Computed values

amorphous Al2O3 with a surface fluorine density of 7.2 nm⁻², Si atom (bonded to 3 H and N; one of 3 alike) of intact adsorbed trisilylamine, coverage 0.90 per nm² by r2SCAN on r2SCAN+rVV10 geometries (remark: one small patch, and a learned potential made the glass; the surface is metastable, as it has a lower form) => Bader charge of Si (ground state) 2.72 e, Bader charge of Si (with the core hole, counting its charge) 1.96 e, adsorbate's gain of Bader electrons with the core hole (which overstates the charge transfer) 0.10, range of the initial-state Si 2p3/2 shifts over the like atoms (highest less lowest) 0.19 eV
amorphous SiO2 surface at a coverage of 4.1 OH per nm², Si atom (bonded to 2 F, and to O of the surface) of intact adsorbed SiF2, coverage 0.69 per nm² by r2SCAN on r2SCAN+rVV10 geometries (remark: one small patch, and a learned potential made the glass; the surface is metastable, as it has a lower form; at best metastable, as a reacted form is lower) => Bader charge of Si (ground state) 1.73 e, Bader charge of Si (with the core hole, counting its charge) 2.17 e, adsorbate's gain of Bader electrons with the core hole (which overstates the charge transfer) 0.24
Si0.5Ge0.5(100)(2×1) surface with one hydrogen atom bonded to each end of every dimer, surface Si atom (bonded to H, Si and Ge, and to C of the adsorbate; level with the adsorbate-free surface's top heavy atom) beside reacted CF2 (inserted into a surface Ge-Si bond), coverage 0.82 per nm² by r2SCAN on r2SCAN+rVV10 geometries (remark: one random arrangement of the alloy; other products may be lower) => Bader charge of Si (ground state) 1.39 e, Bader charge of Si (with the core hole, counting its charge) 0.23 e
bare β-Ga2O3(010), Si atom (in C3H9Si; bonded to 3 C, and to O of the surface) of the adsorbed product of the step SiMe3(NMe2) → SiMe3* + NMe2*, coverage 0.73 per nm² by r2SCAN on r2SCAN+rVV10 geometries (remark: the surface is metastable, as it has a lower form; the product may have lower forms) => Bader charge of Si (ground state) 2.89 e, Bader charge of Si (with the core hole, counting its charge) 2.18 e, adsorbate's gain of Bader electrons with the core hole (which overstates the charge transfer) 0.26
adsorbate-free (111) surface of CoSi2 with Si/Co/Si as its top three atomic layers, surface Si atom (bonded to 3 Co and 3 Si, and to S of the adsorbate; level with the adsorbate-free surface's top heavy atom) beside reacted SF4 (split into FS (on Co and Si) and 3 × F (on Si)), coverage 0.91 per nm² by r2SCAN on r2SCAN+rVV10 geometries (remark: other products may be lower) => Bader charge of Si (ground state) 0.92 e, Bader charge of Si (with the core hole, counting its charge) -0.10 e
4H-carborundum, As_Si, 4H polytype, charge +1, on the Si site with 4 C at 1.88 to 1.89 Å, atom: Si with 4 C at 1.87 to 1.90 Å, 3.1 Å from the defect by r2SCAN => Bader charge of Si (ground state) 2.74 e, change in the Bader charge of Si (from the perfect crystal) 0.00 e
bare W(110) surface, Si atom (in H7NSi3; bonded to 2 H and N, and to 2 W of the surface; Si-N 1.82 Å, Si-surface W 2.53 to 2.65 Å) of reacted trisilylamine (split into H8NSi3 (on W) and H (on W)), coverage 0.88 per nm² by r2SCAN on r2SCAN+rVV10 geometries (remark: other products may be lower) => Bader charge of Si (ground state) 1.94 e, Bader charge of Si (with the core hole, counting its charge) 1.02 e, adsorbate's gain of Bader electrons with the core hole (which overstates the charge transfer) 1.25
BN (F-43m), Si on B's site next to interstitial H, charge 0, atom: Si with 1 H at 1.41 Å and 4 N at 1.71 to 1.76 Å, part of the defect by r2SCAN => Bader charge of Si (ground state) 3.07 e
Si(100)-(2×1):H with H–Si–Si–H dimers, surface Si atom (bonded to 3 Si, and to Ru of the adsorbate; 1.3 Å below the adsorbate-free surface's top heavy atom; one of 2 alike) beside the adsorbed product of the step Si-H* + RuCp2 → Si-Ru(C5H5)* + CpH, coverage 0.85 per nm² by r2SCAN on r2SCAN+rVV10 geometries (remark: the product may have lower forms) => Bader charge of Si (ground state) 0.04 e, Bader charge of Si (with the core hole, counting its charge) -1.29 e, range of the initial-state Si 2p3/2 shifts over the like atoms (highest less lowest) 0.06 eV
hydroxylated monoclinic HfO2 (-111) facet with 2.3 terminal OH and 2.3 μ-OH groups per nm², Si atom (bonded to H and 3 C) of intact adsorbed SiHMe3, coverage 0.76 per nm² by r2SCAN on r2SCAN+rVV10 geometries => Bader charge of Si (ground state) 2.75 e, Bader charge of Si (with the core hole, counting its charge) 1.81 e, adsorbate's gain of Bader electrons with the core hole (which overstates the charge transfer) 0.12
bare β-Si3N4 (0001) surface, surface Si atom (bonded to 4 N; 0.6 Å below the adsorbate-free surface's top heavy atom) beside reacted WF6 (split into F4W (on N and Si) and 2 × F (on Si)), coverage 0.67 per nm² by r2SCAN on r2SCAN+rVV10 geometries (remark: the surface is metastable, as it has a lower form; other products may be lower) => Bader charge of Si (ground state) 2.94 e, Bader charge of Si (with the core hole, counting its charge) 2.60 e
hafnium orthosilicate (HfSiO4) (No. 141), Vac_O, charge 0 by r2SCAN (remark: the vacancy's electrons may be shared out unevenly) => Bader charge of Si (one atom 1.4 Å from the defect's centre) 1.89 e, Bader charge of Hf (one atom 2.1 Å from the defect's centre) 2.64 e, Bader charge of Hf (one atom 2.3 Å from the defect's centre) 2.66 e, Bader charge of O (mean over 2 atoms 2.4 Å from the defect's centre) -1.49 e, Bader charge of O (mean over 2 atoms 2.7 Å from the defect's centre) -1.47 e, Bader charge of O (mean over 4 atoms 2.8 Å from the defect's centre) -1.49 e
disilicon dinitride oxide (Si2N2O) (No. 36), B_Si–Vac_O complex, charge +1, atom: Si with 3 N at 1.65 Å, 2.2 Å from the defect by r2SCAN (remark: the vacancy's electrons may be shared out unevenly) => Bader charge of Si (ground state) 2.95 e, change in the Bader charge of Si (from the perfect crystal) -0.18 e
bare Ir(111) surface, Si atom (in Cl2Si; bonded to 2 Cl, and to 3 Ir of the surface) of reacted Si2Cl6 (split into Cl2Si (on Ir), Cl3Si (on Ir) and Cl (on Ir)), coverage 0.98 per nm² by r2SCAN on r2SCAN+rVV10 geometries (remark: other products may be lower) => Bader charge of Si (ground state) 2.15 e, Bader charge of Si (with the core hole, counting its charge) 1.02 e, adsorbate's gain of Bader electrons with the core hole (which overstates the charge transfer) 1.73
clean (001) face of TiSi2 in the C54 structure, surface Si atom (bonded to Si and 3 Ti, and to 2 Si of the adsorbate; 0.1 Å above the adsorbate-free surface's top heavy atom) beside reacted Si2H6 (split into 2 × SiH3 (on Si and Ti)), coverage 0.64 per nm² by r2SCAN on r2SCAN+rVV10 geometries (remark: the thin slab distorts; the surface is metastable, as it has a lower form; other products may be lower) => Bader charge of Si (ground state) -0.30 e, Bader charge of Si (with the core hole, counting its charge) -1.25 e
AlN(0001), with NH2 on three in four of the top Al atoms and NH3 on the rest, Si atom (in Cl5Si2; bonded to 2 Cl and Si, and to N of the surface) of reacted Si2Cl6 (split into Cl5H2NSi2 (with NH2 from the slab, with no bond to the surface) and Cl (on Al)), coverage 1.00 per nm² by r2SCAN on r2SCAN+rVV10 geometries (remark: the slab has an unscreened polarization field; other products may be lower) => Bader charge of Si (ground state) 2.46 e, Bader charge of Si (with the core hole, counting its charge) 1.62 e, adsorbate's gain of Bader electrons with the core hole (which overstates the charge transfer) 0.31
bare Cu(111), Si atom (bonded to 4 H, and to 2 Cu of the surface) of intact adsorbed SiH4, coverage 1.14 per nm² by r2SCAN on r2SCAN+rVV10 geometries => Bader charge of Si (ground state) 2.16 e, Bader charge of Si (with the core hole, counting its charge) 1.00 e, adsorbate's gain of Bader electrons with the core hole (which overstates the charge transfer) 0.97
bare Ru(0001) surface, Si atom (bonded to 2 N and 2 C) of intact adsorbed SiMe2(NMe2)2, coverage 0.99 per nm² by r2SCAN on r2SCAN+rVV10 geometries => Bader charge of Si (ground state) 2.89 e
bare NiSi(010), in the setting Pnma, whose b is the shortest axis, surface Si atom (bonded to 4 Ni and Si, and to Si of the adsorbate; 0.2 Å above the adsorbate-free surface's top heavy atom; one of 2 alike) beside reacted SiCl2 (split into ClSi (on Ni and Si) and Cl (on Si)), coverage 0.89 per nm² by r2SCAN on r2SCAN+rVV10 geometries (remark: the thin slab distorts; the surface is metastable, as it has a lower form; other products may be lower) => Bader charge of Si (ground state) 0.21 e, Bader charge of Si (with the core hole, counting its charge) -0.65 e
gaseous tris(dimethylamino)(methyl)silane (SiMe(NMe2)3), Si atom (bonded to 3 N and C), isolated molecule by r2SCAN on r2SCAN+rVV10 geometries => Bader charge of Si (ground state) 3.02 e, Bader charge of Si (with the core hole, counting its charge) 2.79 e
zircon (ZrSiO4), Vac_O–Vac_O complex, charge 0, atom: Si with 2 O at 1.69 Å, 1.5 Å from the defect by r2SCAN (remark: the vacancy's electrons may be shared out unevenly) => Bader charge of Si (ground state) 0.93 e, change in the Bader charge of Si (from the perfect crystal) -2.26 e